CeZr2N4 (R-3m) / r²SCAN / electronic dielectric constant: 10.48 / minimum optical vibrational frequency: 95 cm⁻¹ / max. Gamma-point phonon frequency (incl. LO/TO splitting): 691 cm⁻¹ / largest principal refractive index: 3.29 / largest principal component of the Born dynamical charge on zirconium: 5.20 e
CaIn2Sn (P4/mmm) / r²SCAN / theoretical density: 6.18 g/cm3 / ΔE vs. competing phases: 42 meV/atom / D(E_F): 0.48 per eV per atom
BaSrNH (R-3m) / r²SCAN / ion-clamped dielectric constant (r²SCAN): 5.89
ThRuP (Pnma) / r²SCAN / theoretical density: 10.57 g/cm3 / ΔE vs. competing phases: 129 meV/atom / atomization energy per atom: 6.25 eV/atom / D(E_F): 0.67 per eV per atom
HfNF (Pmmn) / HSE / computed band gap: 3.47 eV
RbAs4O6Br (F-43m) / r2SCAN+rVV10 / net magnetization: 0.00 Bohr magnetons per atom
NaNbMoO6 (R3) / r²SCAN / average volume per atom: 12.8 A^3/atom
SnBrF3 (P4/nmm) / rev-vdW-DF2 / average volume per atom: 19.9 A^3/atom
6R-PbI2 (R-3m) / r2SCAN+rVV10 / computed direct band gap: 2.60 eV [expt.: PbI2 (hexagonal, P-3m1): band gap = 2.32 eV (298 K)]
RbNa2TaS4 (I-42m) / the Bethe-Salpeter equation (on r2SCAN's bands) / BSE-calculated electron–hole binding energy of the lowest-lying spin-singlet exciton: 1.240 eV / splitting between the lowest singlet and the lowest bright exciton: 261 meV / splitting between the lowest singlet and the first non-dark singlet: 0.000 meV / first bright exciton's total oscillator strength: 0.61 per nm³ / oscillator strength f of the lowest-energy bright exciton, maximized over light polarization: 1.8 per nm³ / singlet–triplet energy gap ΔE_ST: 217.7 meV
Ge2Sb2Se3S2 (P-3m1) / HSE / computed band gap: 0.32 eV
Li3SnSb3Te7 (R3) / r²SCAN / theoretical density: 5.61 g/cm3 / ΔE vs. competing phases: 18 meV/atom / atomization energy per atom: 2.73 eV/atom